Simulation summary

compound & theory & remark & result \\
\hline
surface step CHCCHCHCHO* + O* → CHCCHCHCO* + OH* on the (110) face of molybdenum & harmonic transition-state theory on r²SCAN+rVV10//rev-vdW-DF2 & the same calculation in rev-vdW-DF2 missed its lab check on barriers & log10 of the forward rate constant in s⁻¹ (200 °C, per site at unit coverages) -1.9; log10 of the forward rate constant in s⁻¹ (300 °C, per site at unit coverages) 0.8; log10 of the forward rate constant in s⁻¹ (400 °C, per site at unit coverages) 2.6; log10 of the backward rate constant in s⁻¹ (300 °C, per site at unit coverages) 4.9 \\
ring cleavage of surface-bound cyclo[CCCHCHCHCH] to give the open-chain species CCHCHCHCHC* on Ru(10-11) & harmonic transition-state theory on optB88-vdW//rev-vdW-DF2 & the same calculation in rev-vdW-DF2 missed its lab check on barriers & log10 of the forward rate constant in s⁻¹ (200 °C) -0.1; log10 of the forward rate constant in s⁻¹ (300 °C) 2.3; log10 of the forward rate constant in s⁻¹ (400 °C) 4.0; log10 of the backward rate constant in s⁻¹ (300 °C) -2.4 \\